First-principles data

hybrid DFT (HSE06) gives a Na interstitial in alpha-quartz silica (P3_221) (charge 0, spin 1/2, about C1 symmetry, nucleus: O with 2 Si at 1.59 to 1.69 Å, 1.69 Å from the atom with the most spin) (remark: this charge is never the stable one) a principal component of A(¹⁷O) with the smallest absolute value of -115 MHz, an intermediate-magnitude principal value of the ¹⁷O hyperfine tensor of -117 MHz, a ¹⁷O HFC principal value Aii (greatest in magnitude) of -166 MHz and a core correction A1c to the ¹⁷O Fermi-contact hyperfine coupling of 11.0 MHz.
hybrid DFT (HSE06) gives a pair made of an O vacancy and an Al vacancy in theta-alumina (charge -2, spin 1/2, on the Al site with 4 O at a mean 1.77 Å and the O site with 3 Al at a mean 1.83 Å, about Cs symmetry, nucleus: O with 4 Al at 1.80 to 2.06 Å, 1.93 Å from the atom with the most spin, mean of 2 alike) a principal component of A(¹⁷O) with the smallest absolute value of -31.1 MHz, an intermediate-magnitude principal value of the ¹⁷O hyperfine tensor of -31.2 MHz, a ¹⁷O HFC principal value Aii (greatest in magnitude) of -43.8 MHz and a core correction A1c to the ¹⁷O Fermi-contact hyperfine coupling of 2.70 MHz.
hybrid DFT (HSE06) predicts that C on O's site in monoclinic HfO2 (P21/c) (charge -1, spin 1/2, on the O site with 4 Hf at a mean 2.20 Å, about C1 symmetry, nucleus: O with 4 Hf at 2.13 to 2.27 Å, 2.66 Å from the atom with the most spin) (remark: this charge is never the stable one) has a principal component of A(¹⁷O) with the smallest absolute value of -3.50 MHz, an intermediate-magnitude principal value of the ¹⁷O hyperfine tensor of -3.97 MHz, a ¹⁷O HFC principal value Aii (greatest in magnitude) of -16.7 MHz and a core correction A1c to the ¹⁷O Fermi-contact hyperfine coupling of 3.17 MHz.